First-principles data

| Crystal | Symmetry | Case | Theory | Seebeck coefficient at 300 K and a carrier concentration of 1e+18 cm⁻³ [μV K⁻¹] | Seebeck coefficient at 300 K and a carrier concentration of 1e+19 cm⁻³ [μV K⁻¹] | Seebeck coefficient at 300 K and a carrier concentration of 1e+20 cm⁻³ [μV K⁻¹] | Seebeck coefficient at 300 K and a carrier concentration of 1e+21 cm⁻³ [μV K⁻¹] |
|---|---|---|---|---|---|---|---|
| GaAlSe₃ | #9 | conduction electrons | r2SCAN + spin-orbit coupling | -436 | -245 | -93 | -26 |